crystal  system  functional  length of the reacting C–H bond in the transition-state structure [Å]  length of the reacting H–Ru bond in the transition-state structure [Å]  length of the reacting C–Ru bond in the transition-state structure [Å]
Ru(0001) + (2×2)-O_hcp at θ = 1/4  reaction Hf(NMe2)4 → C8H23HfN4* + H* (by C-H scission, on the surface's metal atoms; Hf(NMe2)4 = tetrakis(dimethylamido)hafnium) at a full inhibitor layer of aniline (bound by aniline → C6H6N* + ½ H2; 4.0 per nm²), 1.76 nm² periodic slab model  r2SCAN+rVV10  1.68  2.55  3.83